DFT results

When a regular near-interface Si–Si bond in SiO$_2$/Si(001) model 2 (1.9 Å into the Si from interface 1, total charge 0, reaction: Si-Si + HF → Si-F + H-Si) is calculated with r2SCAN (remark: one path at one site in one model; an end point may not be fully relaxed; the reactants have a lower arrangement; only H's modes are counted; not checked against measurements), the forward-barrier shift from zero-point motion with hydrogen is -0.148 eV, the ΔE$_{ZPE}$‡ (forward, D) is -0.105 eV, the zero-point contribution to the barrier of the back reaction with hydrogen is -0.084 eV, the zero-point contribution to the barrier of the back reaction with deuterium is -0.060 eV, the zero-point energy of the products minus that of the reactants, with hydrogen is -0.063 eV and the zero-point energy correction to the reaction energy, with deuterium is -0.045 eV. We ran r2SCAN on a regular Si-N bond near the interface of nitrided SiO$_2$ on the polar faces of 4H-SiC (1.6 Å into the amorphous SiO2 from interface 1, the Si face, (0001), of 4H-SiC against nitrided SiO2, total charge 0, reaction: Si-N + HF → Si-F + H-N) (remark: one path at one site in one model; may include a change elsewhere in the stack; only H's modes are counted; not checked against measurements) and found that its forward-barrier shift from zero-point motion with hydrogen is -0.122 eV, its ΔE$_{ZPE}$‡ (forward, D) is -0.086 eV, its zero-point contribution to the barrier of the back reaction with hydrogen is -0.151 eV, its zero-point contribution to the barrier of the back reaction with deuterium is -0.107 eV, its zero-point energy of the products minus that of the reactants, with hydrogen is 0.030 eV and its zero-point energy correction to the reaction energy, with deuterium is 0.021 eV. We ran r2SCAN on an O vacancy near the interface of amorphous La2O3 on amorphous SiO2 (2.4 Å into the amorphous La2O3 from interface 1, total charge 0, reaction: the O vacancy + H2 → 2 H on its cations) (remark: one path at one site in one model; the start was held apart, and is no minimum; a doubtful saddle; no saddle lies above both ends; a lower spin state wasn't relaxed; only H's modes are counted; not checked against measurements) and found that its forward-barrier shift from zero-point motion with hydrogen is 0.000 eV, its ΔE$_{ZPE}$‡ (forward, D) is 0.000 eV, its zero-point contribution to the barrier of the back reaction with hydrogen is 0.117 eV, its zero-point contribution to the barrier of the back reaction with deuterium is 0.083 eV, its zero-point energy of the products minus that of the reactants, with hydrogen is -0.117 eV and its zero-point energy correction to the reaction energy, with deuterium is -0.083 eV. We ran r2SCAN on a Si dangling bond with three Si back-bonds in the near-interface region of Si(001) covered by HfSiO$_4$ (0.5 Å into the Si from interface 2, the lower (001) face of Si against HfSiO4, total charge 0, reaction: Si• + HF → Si-F + H) (remark: one path at one site in one model; the released atom ends up bonded, not free; only H's modes are counted; not checked against measurements) and found that its forward-barrier shift from zero-point motion with hydrogen is -0.188 eV, its ΔE$_{ZPE}$‡ (forward, D) is -0.133 eV, its zero-point contribution to the barrier of the back reaction with hydrogen is -0.088 eV, its zero-point contribution to the barrier of the back reaction with deuterium is -0.062 eV, its zero-point energy of the products minus that of the reactants, with hydrogen is -0.100 eV and its zero-point energy correction to the reaction energy, with deuterium is -0.070 eV. When a Ga DB (As_2O back-bonded) near Al$_2$O$_3$/GaAs(001) with Ga termination (0.8 Å into the GaAs from interface 1, the upper cation-terminated (001) face of GaAs against Al2O3, total charge 0, reaction: among the atoms of Ga-H + H′2, a step that breaks Al-H and H-H and forms Ga-H and H-H) is calculated with r2SCAN (remark: one path at one site in one model; a more direct path may be much lower; the start was held apart, and is no minimum; a doubtful saddle; no saddle lies above both ends; only H's modes are counted; not checked against measurements), the forward-barrier shift from zero-point motion with hydrogen is 0.000 eV, the ΔE$_{ZPE}$‡ (forward, D) is 0.000 eV, the zero-point contribution to the barrier of the back reaction with hydrogen is -0.014 eV, the zero-point contribution to the barrier of the back reaction with deuterium is -0.010 eV, the zero-point energy of the products minus that of the reactants, with hydrogen is 0.014 eV and the zero-point energy correction to the reaction energy, with deuterium is 0.010 eV. We ran r2SCAN on an unbroken Ga-O bond near the interface between amorphous SiO$_2$ and β-Ga$_2$O$_3$($\bar{2}$01) (0.0 Å into the β-Ga2O3 from interface 1, total charge 0, reaction: Ga-O + H2O → Ga-OH + H-O) (remark: one path at one site in one model; the bonds that change differ from those named; only H's modes are counted, with one too many at the saddle; not checked against measurements) and found that its forward-barrier shift from zero-point motion with hydrogen is -0.015 eV, its ΔE$_{ZPE}$‡ (forward, D) is -0.011 eV, its zero-point contribution to the barrier of the back reaction with hydrogen is -0.001 eV, its zero-point contribution to the barrier of the back reaction with deuterium is -0.001 eV, its zero-point energy of the products minus that of the reactants, with hydrogen is -0.014 eV and its zero-point energy correction to the reaction energy, with deuterium is -0.010 eV. We ran rev-vdW-DF2 on the reaction Ru(CH2CHCHCH2)(PhEt)* → Ru(PhEt)* + CH2CHCHCH2* on Ru(0001) precovered with 7.5 H per nm² (1.59 nm² cell, PhEt: ethylbenzene) (remark: the barrier may be far too high, as the path may not begin at the reactant's lowest pose; DFT didn't follow the whole path) and found that its ΔE$_{ZPE}$‡ for the forward reaction is -0.05 eV. We ran r2SCAN on an N vacancy near the interface of pseudomorphic Al0.25Ga0.75N on GaN(0001) (1.6 Å into the GaN from interface 1, the Ga face, (0001), of GaN against Al0.25Ga0.75N, total charge +2, reaction: H in the N vacancy → the vacancy + H on a nearby anion) (remark: one path at one site in one model; only H's modes are counted; not checked against measurements) and found that its forward-barrier shift from zero-point motion with hydrogen is 0.012 eV, its ΔE$_{ZPE}$‡ (forward, D) is 0.008 eV, its zero-point contribution to the barrier of the back reaction with hydrogen is -0.157 eV, its zero-point contribution to the barrier of the back reaction with deuterium is -0.111 eV, its zero-point energy of the products minus that of the reactants, with hydrogen is 0.168 eV and its zero-point energy correction to the reaction energy, with deuterium is 0.119 eV. When a Ga dangling bond (backed by three As) near the interface of Al2O3 on In0.5Ga0.5As(110) (1.2 Å into the In0.5Ga0.5As from interface 1, the upper (110) face of In0.5Ga0.5As against Al2O3, total charge 0, reaction: Ga-H + H2O → Ga-OH + H2) is calculated with r2SCAN (remark: one path at one site in one model; the products have a lower arrangement; only H's modes are counted; not checked against measurements), the forward-barrier shift from zero-point motion with hydrogen is -0.080 eV, the ΔE$_{ZPE}$‡ (forward, D) is -0.057 eV, the zero-point contribution to the barrier of the back reaction with hydrogen is -0.003 eV, the zero-point contribution to the barrier of the back reaction with deuterium is -0.002 eV, the zero-point energy of the products minus that of the reactants, with hydrogen is -0.077 eV and the zero-point energy correction to the reaction energy, with deuterium is -0.055 eV.